Calculated properties

r²SCAN run on TiMnPdCd in Pmmm, +1.5% biaxial strain in the (010) plane (remark: doubtful) finished: DOS within ~0.2 eV of E_F = 0.683 states/eV per atom, average v_F = 3.659 10⁵ m/s, degree of spin polarisation around E_F = -26.10 %, max. atomic spin moment m_s = 3.263 Bohr magnetons